Within DFT (PBEsol), rhombohedral ScAl₃O₆ [No. 146] is found to have a shear modulus (Hill average) of 120.0 GPa, a Young's modulus (Hill average) of 304.4 GPa, an elastic constant C11 of 411.5 GPa, an elastic constant C12 of 172.0 GPa and an elastic constant C13 of 115.9 GPa. Within PBE+D3(BJ), HfPtS4 [P2/m] is found to have a volume of 19.7 Å³ per atom. Within PW91, willemite-II Si₃N₄ (-1% (001) biaxial strain) is found to have an energy relative to the unstrained cell of 2.299 meV/atom and a mean in-plane stress, positive in tension of -3.663 GPa. Within HSE06 hybrid DFT, Ga2AlAs3 [P3m1] is found to have a computed band gap of 1.61 eV.